Simulation summary

r2SCAN+rVV10 predicts that Sr3CaY3Se8 (R-3m) has a L* value of 47, an a* of 0.00, a CIELAB b* of -7 and a CIELAB chroma C* of 7. DFT-r2SCAN gives the magnesium gallium germanide Mg6Ga5Ge (Cmmm, #65) a L* value of 87, an a* of 4, a CIELAB b* of 0.00 and a CIELAB chroma C* of 4. DFT-r2SCAN predicts that B2 TmMg (Pm-3m) has a L* value of 79, an a* of 1, a CIELAB b* of 2 and a CIELAB chroma C* of 3. DFT-r2SCAN predicts that the Ba-Mg-Pt-Ga compound Ba2MgPt3Ga4 (P-4m2, #115) has a L* value of 81, an a* of -5, a CIELAB b* of 6 and a CIELAB chroma C* of 8. DFT-r2SCAN gives Zr10Ge6C (P-31m, #162) a L* value of 74, an a* of 1, a CIELAB b* of 0.00 and a CIELAB chroma C* of 1. DFT-r2SCAN gives the Fe-Ni compound FeNi3 (Pmmm, #47) a L* value of 84, an a* of 1, a CIELAB b* of -1 and a CIELAB chroma C* of 1. DFT-r2SCAN gives SrY2In3 (P4/mmm) a L* value of 81, an a* of 0.00, a CIELAB b* of -1 and a CIELAB chroma C* of 1. r2SCAN+rVV10 gives Y6InSi2Se3 (C2/m) a L* value of 68, an a* of 1, a CIELAB b* of 5 and a CIELAB chroma C* of 6. DFT-r2SCAN gives the yttrium magnesium copper silicide YMgCu2Si2 (P-3m1, #164) a L* value of 73, an a* of 3, a CIELAB b* of 0.00 and a CIELAB chroma C* of 3. DFT-r2SCAN gives the Zr-Rh-Ir compound Zr3Rh2Ir (Cmmm, #65) a L* value of 69, an a* of 13, a CIELAB b* of 6 and a CIELAB chroma C* of 14. DFT-r2SCAN predicts that the La-Ag-Al compound LaAgAl3 (I-4m2, #119) has a L* value of 80, an a* of 1, a CIELAB b* of -4 and a CIELAB chroma C* of 4. DFT-r2SCAN predicts that the calcium palladium platinum phosphide Ca2Pd2Pt6P (Amm2, #38) has a L* value of 82, an a* of 0.00, a CIELAB b* of 5 and a CIELAB chroma C* of 5. DFT-r2SCAN predicts that the Y-Mg-Au-In compound YMg2Au4In (R-3m, #166) has a L* value of 84, an a* of 2, a CIELAB b* of -5 and a CIELAB chroma C* of 6. DFT-r2SCAN predicts that the dysprosium iron silicide DyFeSi (P4/nmm, #129) has a L* value of 73, an a* of 4, a CIELAB b* of 3 and a CIELAB chroma C* of 5. DFT-r2SCAN predicts that the Y-Rh-Ag compound YRhAg2 (I4/mmm, #139) has a L* value of 74, an a* of 3, a CIELAB b* of -1 and a CIELAB chroma C* of 3. DFT-r2SCAN predicts that CaPt2Zn3 (P6/mmm) has a L* value of 83, an a* of 5, a CIELAB b* of 17 and a CIELAB chroma C* of 17. r2SCAN+rVV10 predicts that SnBi (I-4m2) has a L* value of 94, an a* of 0.00, a CIELAB b* of 1 and a CIELAB chroma C* of 1. DFT-r2SCAN gives the Sc-Pt-Ag compound Sc4Pt2Ag3 (P-3m1, #164) a L* value of 77, an a* of 7, a CIELAB b* of 19 and a CIELAB chroma C* of 21. DFT-r2SCAN predicts that LiMgPdSn-type CoFeVSi has a L* value of 83, an a* of -3, a CIELAB b* of -2 and a CIELAB chroma C* of 4. DFT-r2SCAN predicts that the titanium tantalum carbide Ti2Ta2C3 (C2/m, #12) has a L* value of 76, an a* of 0.00, a CIELAB b* of 4 and a CIELAB chroma C* of 4. DFT-r2SCAN predicts that the vanadium iridium boride VIrB3 (Cmcm, #63) has a L* value of 77, an a* of 3, a CIELAB b* of 0.00 and a CIELAB chroma C* of 3. DFT-r2SCAN predicts that the Sc-Pd-Cu-Au compound Sc4Pd2CuAu (R-3m, #166) has a L* value of 68, an a* of 16, a CIELAB b* of 21 and a CIELAB chroma C* of 27. DFT-r2SCAN predicts that Hf3Zn3N (Fd-3m) has a L* value of 76, an a* of 0.00, a CIELAB b* of 6 and a CIELAB chroma C* of 6. DFT-r2SCAN gives the Ca-Mg-Sn compound CaMg5Sn2 (Immm, #71) a L* value of 82, an a* of 0.00, a CIELAB b* of -3 and a CIELAB chroma C* of 3. DFT-r2SCAN predicts that C15 CaPd2 (Fd-3m) has a L* value of 80, an a* of 1, a CIELAB b* of 9 and a CIELAB chroma C* of 9. r2SCAN+rVV10 gives CsHgTe2 (Cccm) a L* value of 61, an a* of -6, a CIELAB b* of 4 and a CIELAB chroma C* of 7. r2SCAN+rVV10 predicts that anti-ReO3-type Na3N has a L* value of 51, an a* of 11, a CIELAB b* of -29 and a CIELAB chroma C* of 31. DFT-r2SCAN gives MnNiCu2 (P4/mmm) a L* value of 82, an a* of 0.00, a CIELAB b* of 0.00 and a CIELAB chroma C* of 0.00. DFT-r2SCAN gives the Ti-V-Ni compound TiV2Ni (P4mm, #99) a L* value of 80, an a* of 2, a CIELAB b* of 3 and a CIELAB chroma C* of 4. DFT-r2SCAN gives the La-Rh-Ga compound La2Rh5Ga4 (Fmmm, #69) a L* value of 78, an a* of 2, a CIELAB b* of 2 and a CIELAB chroma C* of 3. DFT-r2SCAN predicts that Y2RhIr3 (R-3m) has a L* value of 85, an a* of 2, a CIELAB b* of 1 and a CIELAB chroma C* of 2. DFT-r2SCAN gives Sc6BSe5 (C2/m) a L* value of 59, an a* of 6, a CIELAB b* of 3 and a CIELAB chroma C* of 7.